[ωB97M-V//r²SCAN+rVV10 with a CCSD(T) cluster correction] trimethylsilyl-passivated SiO2 (101) surface (α-cristobalite model) with 2.4 ≡Si-O-SiMe3 and 2.4 OH per nm², etch step (*O)Si(CH3)3 + H2O(g) → *OH + Si(CH3)3(OH)(g) (H2O breaking the last Si-O back bond), surface unit cell of 1.63 nm² (remark: r2SCAN+rVV10 missed its lab check on barriers; a higher saddle may lie on the way): Ea from the adsorbed state = 1.91 eV, energy of the transition state relative to the isolated reactants = 1.16 eV, backward barrier from the adsorbed product state = 1.76 eV
[RPBE//r²SCAN+rVV10] Cl-terminated Si(001)-(2×1), reaction GeCl2(g) + Cl* → GeCl3* (insertion in a surface bond) at a surface Si atom, 2.36 nm² surface cell (remark: not checked against measurements): activation energy Ea measured from the adsorbed state = 1.43 eV, ΔE‡ relative to separated reactants = 1.58 eV, ΔE‡_rev = 0.54 eV, effective activation barrier E_eff (maximum height of any state above any preceding state) = 1.58 eV
[rev-vdW-DF2//r²SCAN+rVV10] ZrO2(-111) (monoclinic, fluorinated surface, 18.0 F/nm²), ligand transfer F* + Hhfac → hfac* + HF, which hands hfac to a top Zr atom (originally bonded to 5 F and 3 O), surface unit cell of 1.33 nm² (remark: r2SCAN+rVV10 missed its lab check on barriers; a lower path may exist; the starting site has a lower form; the surface is metastable, as it has a lower form): Ea from the adsorbed state = 1.24 eV, energy of the transition state relative to the isolated reactants = 0.72 eV, backward barrier from the adsorbed product state = 0.09 eV
[r²SCAN+rVV10] aminated monoclinic HfO2(001), with 3.8 bridging NH2 and 3.8 bridging OH per nm², etch step *Hf + *OH + HF(g) → *Hf-F + H2O(g) (HF turning OH into H2O), 1.06 nm² cell (remark: not checked against measurements; the surface is metastable, as it has a lower form): Ea from the adsorbed state = 0.05 eV, energy of the transition state relative to the isolated reactants = -0.44 eV
[rev-vdW-DF2//r²SCAN+rVV10] O-covered TiN(111) (1 ML O in the sites the next N layer would occupy), 1/3 of the O carrying H, reaction O-H* + MoCp2H2 → O-MoH(C5H5)2* + H2 (MoCp2H2 = bis(cyclopentadienyl)dihydridomolybdenum), 0.93 nm² surface unit cell (remark: r2SCAN+rVV10 missed its lab check on barriers; from a constrained structure, not a true saddle): activation barrier relative to the adsorbed state = 1.20 eV, apparent barrier (transition state vs. separated reactants) = 0.23 eV
[rev-vdW-DF2//r²SCAN+rVV10] β-Si3N4(0001) with 6.0 NH2 and 6.0 NH per nm², etch step (*N)2(*NH)Zr(NH2) + HCl(g) → (*N)2(*NH)ZrCl + NH3(g) (HCl replacing NH2; Zr in place of the reacting Si atom; the site also has a dative bond to *NH), 1.50 nm² cell (remark: r2SCAN+rVV10 missed its lab check on barriers; a barrierless path may exist; a higher saddle may lie on the way; the saddle covers only a later part of the step; the saddle may be that of another motion): activation barrier with respect to the path's initial configuration = 0.34 eV, E(TS) − E(separated reactants) = -1.58 eV, effective barrier (largest energy rise from an earlier to a later state along the pathway, including desorption) = 0.46 eV
[optB88-vdW//r²SCAN+rVV10] clean Ru(0001) surface, reaction CoCp2 → C10H9Co* + H* (by C-H scission; CoCp2 = bis(cyclopentadienyl)cobalt), 1.01 nm² surface unit cell (remark: r2SCAN+rVV10 missed its lab check on barriers): activation barrier relative to the adsorbed state = 0.27 eV, apparent barrier (transition state vs. separated reactants) = -1.29 eV
[rev-vdW-DF2//r²SCAN+rVV10] H-precovered 4H-SiC(000-1) surface with bilayer steps, bare only where the reaction needs open sites, reaction PH2* → PH* + H* (decomposition of an adsorbed fragment; the group's H moves to a surface Si atom that is two bonds from its site) at two neighbouring atoms of a step's edge (Si-PH2 and bare Si), surface cell area 2.62 nm² (remark: r2SCAN+rVV10 missed its lab check on barriers): reaction barrier = 0.35 eV, backward reaction barrier = 0.59 eV